First-principles data

crystal, symmetry, theory, remark, mixing enthalpy with respect to Cmmm Re2CoSn3 and Cmmm Re2NiSn3 [meV per atom]
Re4CoNiSn6, Immm, vdW-DF-C09, doubtful: the cell and its end members may not have kept one structure, -6.113